Calculated properties

formula & space group & theory & ε$_1$ at 633 nm & imaginary relative permittivity (2nk) at 633 nm \\
\hline
Ti$_2$PtGa$_2$ & P4/mbm, No. 127 & r2SCAN & 7.2 & 24 \\
TiTaFeRu & F-43m, No. 216 & r2SCAN & 12 & 31 \\
Ac$_2$AgAu$_3$ & Pmm2, No. 25 & r2SCAN & -14 & 10 \\
LaAg2Ga2 & P4/nmm & r2SCAN & -9.0 & 14 \\
Sr4Ag3Au & Pmm2 & r2SCAN & -6.8 & 9.4 \\
Os & P63/mmc & r2SCAN & 11 & 10 \\
SrPt2SnSi & P4/nmm & r2SCAN & -9.3 & 17 \\
SiBiP & Pc, No. 7 & r2SCAN+rVV10 & 9.8 & 4.1 \\
Fe$_3$Sn & Pmmn, No. 59 & r2SCAN & -2.8 & 16 \\
HfCoAl2 & Cmcm & r2SCAN & 1.4 & 23 \\
SrAl$_5$ & P6/mmm, No. 191 & r2SCAN & -12 & 27 \\
ZnGa & C2/m, No. 12 & r2SCAN & -28 & 38 \\
ScHf$_2$Ni$_4$Si$_4$ & Immm, No. 71 & r2SCAN & 5.4 & 20 \\
YAgSi$_2$ & Cmcm, No. 63 & r2SCAN & 1.4 & 19 \\
Ca$_2$InGa$_3$Al$_4$ & P-4m2, No. 115 & r2SCAN & 5.4 & 33 \\
Au$_4$Zn$_3$ & Im-3m, No. 229 & r2SCAN & -24 & 9.3 \\